Calculated properties

InGa2ScN4 in P3m1 by HSEsol => theoretical band gap 2.19 eV
RbPbI2Br in No. 123 by B3LYP => theoretical band gap 2.38 eV
Ca3AsPO8 in No. 160, +2% [11-20] uniaxial strain by PET-OMAD-S (machine-learned potential) => energy relative to the unstrained cell 0.977 meV/atom, uniaxial stress, positive in tension 1.736 GPa
Ta2ReMoSe8 in No. 156 by PBE+D3(BJ) => density 8.640 g/cm³, mean distance to the nearest neighbour 2.556 Å, lattice constant a 3.369 Å, lattice constant c 24.95 Å, mean distance from the Re site to its 6 nearest neighbours 2.517 Å
Al2PSb in No. 160, shear strain of +1.2% between the [1-100] and [11-20] directions by PBE (remark: doubtful: the gap is so narrow that the bands may be inverted) => hole mass (harmonic mean over directions) 0.227 m_e
Hg5Se2Te3 in No. 119 by LDA => formation energy -0.12 eV/atom
NbMnPb in No. 189 by PBEsol => theoretical band gap 0.00 eV
VSe2 (vanadium diselenide), isolated sheet, strained +0.8% along both in-plane axes by PBEsol (remark: not the ground state) => mean distance to the nearest neighbour 2.462 Å, height between the outermost atoms 3.137 Å, shortest distance from V to its first shell of neighbours 2.462 Å, longest distance from V to its first shell of neighbours 2.462 Å